First-principles data

Within r²SCAN, TiTaC2 (titanium tantalum carbide) in C2/m, #12 (+2.25% uniaxial strain along [001], other dimensions held) is found to have a mean nearest-neighbour distance of 2.198 Å, a shortest center-to-vertex distance in the C coordination polyhedron of 2.193 Å and a longest C bond length in the first coordination shell of 2.275 Å.
Within r²SCAN, V3NbC4 (vanadium niobium carbide) in Cmmm, #65 (on the lattice of Ta3NbC4) is found to have a mean nearest-neighbour distance of 2.216 Å and an avg. NN distance at the V site (6 neighbors) of 2.224 Å.
Na6GaAlF12 (sodium gallium aluminum fluoride) in R-3m, #166 (on the lattice of Ag6GaAlF12) was studied in GGA-PBEsol, where its mean nearest-neighbour distance equals 2.009 Å and its average Na-site bond length (first coordination sphere) equals 2.830 Å.
Within PBE+D3(BJ), Ga4 S1 Se1 Te2 in P3m1, #156 is found to have a mean nearest-neighbour distance of 2.502 Å, a lattice parameter a of 3.899 Å, a unit-cell edge length c of 16.15 Å and an avg. NN distance at the Ga site (4 neighbors) of 2.530 Å.
Pt4 S1 Se4 Te3 in Cm, #8 (+3.6% biaxial strain in the (001) plane, other dimensions held) was studied in r²SCAN+D3(BJ), where its mean nearest-neighbour distance equals 2.552 Å, its shortest center-to-vertex distance in the Pt coordination polyhedron equals 2.446 Å and its longest Pt bond length in the first coordination shell equals 2.691 Å.
Within GGA-PBEsol, Ga1 Ge1 La1 Pt2 in Pmm2, #25 (on the lattice of LaPt2GeSi) is found to have a mean nearest-neighbour distance of 2.618 Å and an average Ga-site bond length (first coordination sphere) of 2.498 Å.
Within GGA-PBEsol, NaInO2 (sodium indium oxide) in R-3m, #166 (+2% uniaxial strain along [11-20], other dimensions held) is found to have a mean nearest-neighbour distance of 2.265 Å, a shortest center-to-vertex distance in the In coordination polyhedron of 2.206 Å and a longest In bond length in the first coordination shell of 2.228 Å.
Within PBE+D3(BJ), Au2H2PCl in Pm (on the lattice of Ag2H2PCl) is found to have a mean nearest-neighbour distance of 1.653 Å and an average Au-site bond length (first coordination sphere) of 2.095 Å.
Within r²SCAN, Co4NiSi10 (cobalt nickel silicide) in R-3m, #166 (+1.5% shear strain between [1-100] and [0001]) is found to have a mean nearest-neighbour distance of 2.285 Å, a shortest center-to-vertex distance in the Ni coordination polyhedron of 2.313 Å and a longest Ni bond length in the first coordination shell of 2.359 Å.
Within GGA-PBEsol, Na2Mg2CS in P4mm (+1.5% biaxial strain in the (001) plane, other dimensions held) is found to have a mean nearest-neighbour distance of 2.461 Å, a shortest center-to-vertex distance in the Na coordination polyhedron of 2.663 Å and a longest Na bond length in the first coordination shell of 3.258 Å.
Within r²SCAN, Sn2Ge3 (tin germanide) in Cm, #8 (+2.25% biaxial strain in the (001) plane, other dimensions held) is found to have a mean nearest-neighbour distance of 2.569 Å, a shortest center-to-vertex distance in the Ge coordination polyhedron of 2.490 Å and a longest Ge bond length in the first coordination shell of 2.743 Å.
Within rev-vdW-DF2, Sn2BiTaO6 in Pmm2 (on the lattice of Pb2BiTaO6) is found to have a mean nearest-neighbour distance of 2.072 Å and an avg. NN distance at the Sn site (6 neighbors) of 2.566 Å.
Within GGA-PBEsol, YSc2GaN4 (yttrium scandium gallium nitride) in I4/mmm, #139 (-3% biaxial strain in the (100) plane, other dimensions held) is found to have a mean nearest-neighbour distance of 2.104 Å, a shortest center-to-vertex distance in the Sc coordination polyhedron of 2.135 Å and a longest Sc bond length in the first coordination shell of 2.304 Å.
Within PBE+D3(BJ), TiSn3Se8 in P-3m1 (+2% uniaxial strain along [1-100], other dimensions held) is found to have a mean nearest-neighbour distance of 2.689 Å, a shortest center-to-vertex distance in the Ti coordination polyhedron of 2.608 Å and a longest Ti bond length in the first coordination shell of 2.629 Å.
Within GGA-PBEsol, HfTi2Nb2N5 (hafnium titanium niobium nitride) in R-3m, #166 (+2.4% uniaxial strain along [11-20], other dimensions held) is found to have a mean nearest-neighbour distance of 2.149 Å, a shortest center-to-vertex distance in the Hf coordination polyhedron of 2.205 Å and a longest Hf bond length in the first coordination shell of 2.228 Å.
SrTiO3 (strontium titanium oxide) in Pm-3m, #221 (on the lattice of SrSnO3) was studied in GGA-PBEsol, where its mean nearest-neighbour distance equals 2.196 Å and its avg. NN distance at the Ti site (6 neighbors) equals 2.028 Å.